Compound; Symmetry; Case; Theory; Remark; Calculated band-gap energy [eV]; experiment
D022-MgAl3; -; -; SCAN; -; 0.0; -
FeCoMn intermetallic; Pnma; -1% [010] uniaxial strain; HSE12s; -; 0.0; -
CaLa2CoBi; Imma; +1% biaxial strain in the (001) plane; DFT (PBEsol); -; 0.0; -
Tm2PdPtBi2 intermetallic; P-4m2; -; r2SCAN meta-GGA; -; 0.0; -
ordered Ca2Si0.5Ge0.5O4; Cmmm; -; mBEEF; -; 4.7; -
S1 Sb1; P-3m1; with the lattice vectors of BiS; HSE06 hybrid DFT; -; 0.0; -
rubidium gallium hafnium oxide RbGaHf2O6; P4/mmm; -; HSE06 hybrid DFT; -; 3.3; -
distorted-rutile niobium dioxide; I4_1/a; applied [001]–[110] shear of +1.2%; HSE06 hybrid DFT; -; 1.5; unstrained NbO2 (I41/a): band gap 0.88 eV
V2Mn; I4/mmm; -; HSE06 hybrid DFT; -; 0.0; -
Nb2Co7; C2/m; +1.6% biaxial strain in the (100) plane; MGGAC; -; 0.0; -
ordered PbMg3Se3.5S0.5; Cm; -; r2SCAN meta-GGA; -; 1.5; -
tantalum zinc nitride Ta3ZnN; Cmcm; pressure: 2 GPa; r2SCAN+SOC; -; 0.0; -
C1 Si5; R32; +1% (0001) biaxial strain; HSE06 hybrid DFT; -; 0.8; -
ordered In0.2Ga0.8Sb; Imm2; with the lattice vectors of InAl4Sb5; HSE06 hybrid DFT; -; 0.4; -
sodium aluminum selenide NaAlSe2; I-42d; +1.6% [110] uniaxial strain; DD-PBE0; -; 4.2; -
titanium molybdenum rhenium sulfide TiMoReS6; P3m1; pressure: 1 GPa; rVV10; -; 0.0; -
titanium tungsten oxide TiW2O8; P-3m1; -; r2SCAN0; -; 5.0; -
C3 Ge4 Si5; Pm; -; GFN1-xTB (tight binding); -; 0.0; -
ordered LiAuSe0.5S0.5; C2/m; biaxially strained by +1% in the (010) plane, cell otherwise fixed; HSE06 hybrid DFT; doubtful: two programs disagree under PBEsol; 2.0; -
Ga5N3PAs; Imm2; -; r2SCAN meta-GGA; -; 0.0; -
iron gallium oxide FeGaO4; I4_1md; -; HSE06 hybrid DFT; -; 0.6; -
C4H4N8; P21/c; -; r2SCAN+D3(BJ); -; 2.5; -
W6InSn intermetallic; Pm-3; -; v2-sregTM; -; 0.0; -
Li5CoSeO2; P4/mmm; -; MS-PBEl; -; 1.0; -
downeyite (selenium dioxide); -; applied [110]–[001] shear of +4.5%; HSE06+D3(BJ); -; 5.0; -
titanium bismuth antimonide TiBi2Sb; Cmc2_1; -; SCAN; -; 0.0; -
TaNbN2; Pmm2; Pmm2 order with 25% unlike pairs; HSE06 hybrid DFT; -; 0.0; -
ordered In0.2Ga0.8P0.2Sb0.8; I-4; -; r2SCAN0; -; 1.6; -
bismuthinite (bismuth sulfide); -; pressure: 6 GPa; B3PW91; -; 2.1; Bi2S3 (orthorhombic, Pnma) at ambient pressure: band gap 1.3 eV
NbAg intermetallic; P4/mmm; -; r2SCAN meta-GGA; -; 0.0; -
MoO3; Cmcm; -; ωB97X; -; 6.0; MoO3 (α, orthorhombic, Pnma): optical gap 3.1 eV (powder, 298 K, approximate, UV-Vis diffuse reflectance)
carbon diselenide; Cmce; -; M06-HF; -; 7.6; -